Simulation summary

r2SCAN meta-GGA run on tetragonal Rh3CoGa4(110) slab [P4/mmm, no. 123], 10.5 Å film (remark: doubtful) finished: calculated band gap = 0.00 eV
r2SCAN meta-GGA run on monoclinic Ga6Al2NP7 [Pm, no. 6], neutral gallium vacancy (V_Ga) (site 4 of 6), 32-atom cell (remark: doubtful: the moment doesn't fit the electron count, so bands are partly filled on this k-mesh) finished: net spin moment of the cell = 1.667 μB, largest spin moment on one atom = 0.660 μB
DFT (PBEsol) run on monoclinic ZnSnPBi [Cc, no. 9] finished: density = 6.414 g/cm³, mean distance to the nearest neighbour = 2.489 Å, lattice constant a = 8.555 Å, lattice constant b = 8.578 Å, lattice constant c = 7.333 Å, β of the conventional cell = 125.3 °
HSE06 hybrid DFT run on hexagonal TiCo6P4 [P-6m2, no. 187] finished: density of states within about 0.4 eV of the Fermi level = 0.391 states/eV per atom
HSE06 hybrid DFT run on Mg2Cd2S3Te [Cmmm], neutral S vacancy (next to 4 Cd and 2 Mg), 32-atom cell, from the pure elements (remark: doubtful: it includes the strain energy of another functional's geometry) finished: formation energy = 2.66 eV
DFT (PBEsol) run on Nb4ZnSnC2 [P-6m2] finished: formation energy = -0.47 eV/atom
HSEsol run on cubic Ba6SnGeO2 [Fm-3m, no. 225] (remark: doubtful: it includes the strain energy of another functional's geometry) finished: energy of mixing from Ba3SnO and Ba3GeO in the Pm-3m structure = 2.594 meV/atom
MACE-MPA-0 (machine-learned potential) run on trigonal Mo2Zn9Al3 [P-3m1, no. 164], neutral aluminum-on-zinc antisite defect (Al_Zn) (next to 2 Al, 2 Mo and 6 Zn), 42-atom cell, from the pure elements finished: formation energy = -0.22 eV
r2SCAN meta-GGA run on hexagonal Zr4ZnGaC2(11-20) slab [P-6m2, no. 187], 4.9 Å film finished: work function = 3.24 eV
DFT (PBEsol) run on BaMgZnGa2 [I-4m2], (100) surface, 9.1 Å film finished: surface energy = 0.86 J/m2
r²SCAN+rVV10 run on tetragonal Zr2N2O(100) slab [I4/mmm, no. 139], 10.0 Å film finished: surface energy = 1.25 J/m2
MS0 run on BiSeO [I4/mmm], As substituting for Se, 1 in 10 finished: calculated widest gap near the Fermi level = 0.278 eV, calculated gap between filled and empty levels = 0.000 eV
r²SCAN+SOC run on tetragonal YPd2Ge2 [I4/mmm, no. 139] finished: formation energy = -0.84 eV/atom
r²SCAN+rVV10 run on orthorhombic Sr4GaSi3 [Pmm2, no. 25], lead substitutional on gallium (Pb_Ga), 1 in 4 finished: substitution energy = -0.04 eV
DFT (PBEsol) run on Nb4AlC2As [P-6m2], (11-20) surface, 4.8 Å film finished: density of states within about 0.2 eV of the Fermi level = 0.661 states/eV per atom
PBEsol+DMFT run on Ruddlesden-Popper Sr3Fe2O6 [I4/mmm, no. 139] (remark: not the ground state) finished: largest lasting moment of a d shell in the paramagnet = 4.630 μB, largest instantaneous moment of a d shell = 4.665 μB
r2SCAN meta-GGA run on tetragonal Hf5In [P4/mmm, no. 123] finished: lattice constant a = 3.139 Å, lattice constant c = 13.55 Å
rMS-RPBEl run on tetragonal Cu14InGa [P4/mmm, no. 123], neutral copper vacancy (V_Cu) (site 3 of 5), 32-atom cell finished: density of states within about 0.4 eV of the Fermi level = 0.304 states/eV per atom
r2SCAN meta-GGA run on monoclinic Sc3In3Ga2N8 [Cm, no. 8], neutral indium-on-gallium antisite defect (In_Ga) (6-fold site), 48-atom cell, from the pure elements finished: formation energy = 0.32 eV
HSEsol run on Hf3S4Se2 [P31m], sheet, 4 layers finished: calculated smallest direct gap = 2.168 eV
OFR2 run on Hf2AlN MAX phase [P63/mmc] (remark: doubtful: it includes the strain energy of another functional's geometry) finished: formation energy = -1.22 eV/atom
r2SCAN meta-GGA run on BaCa [R-3m], neutral N interstitial, 32-atom cell finished: largest shift of a host atom = 0.400 Å
r2SCAN meta-GGA run on tetragonal TiCo2Ni3Al4 [P4mm, no. 99], lead substitutional on aluminum (Pb_Al) (site 3 of 4), 1 in 16 finished: substitution energy = 3.19 eV
DFT (PBEsol) run on tetragonal Zr2Co2Au(101) slab [P4/mbm, no. 127], 10.3 Å film finished: density of states within about 0.2 eV of the Fermi level = 0.841 states/eV per atom